DFT results

crystal & space group & case & method & remark & result & measured \\
\hline
cadmium scandium hafnium oxide (CdSc2HfO6) & P-6m2, hexagonal & - & DFT-PBEsol & - & density of electronic states g(E) within roughly 0.2 eV on either side of the Fermi level 0.106 states/eV per atom & - \\
SrLaGaO4 & I4mm & - & WC & - & V/N 13.3 A^3/atom & - \\
Sr2Bi2O2S3 & C2/m & - & MACE-MPA-0 (machine-learned potential) & - & enthalpy of formation -1.61 eV atom⁻¹ & - \\
copper manganese hafnium sulfide (Cu2MnHfS4) & Fmm2, orthorhombic & - & HISS & - & V/N 20.8 A^3/atom & - \\
krypton & Fm-3m, cubic & at 6 GPa & HSE06+D3 & - & calculated smallest direct gap 9.173 eV & Kr (solid, Fm-3m) at ambient pressure: band gap 11.6 eV (single crystal) \\
CaMgCu2As2 & P-3m1 & on the lattice of CaMgCu2P2 & HSE12s & - & density of electronic states g(E) within roughly 0.2 eV on either side of the Fermi level 0.026 states/eV per atom & - \\
sodium beryllium zinc phosphide (NaBe2Zn2P3) & R-3m, rhombohedral & R-3m order with 100% unlike pairs & DFT-PBEsol & - & V/N 16.3 A^3/atom & - \\
lutetium nickel oxide (LuNi7O12) & Im-3, cubic & - & CHGNet 0.3.0 (machine-learned potential) & without LO-TO splitting & ω_max(Γ) 488 1/cm & - \\